| Crystal | Case | Method | Remark | Surface excess stress per side of the slab, at right angles to the 7.11 Å cell axis (negative if compressive) [N/m] | Magnitude of the excess stress σxy per face (x along the 7.11 Å cell edge) [N/m] |
|---|---|---|---|---|---|
| polar o-phase (Pca21) HfO2 (111) film with 5 layers of metal ions and vacuum on both sides | P ∥ c, 4 × (O → NH) per face, 45 Å² cell | r2SCAN+rVV10 | not checked against measurements; includes the effect of the field from its faces' net charge | 2.20 | 0.26 |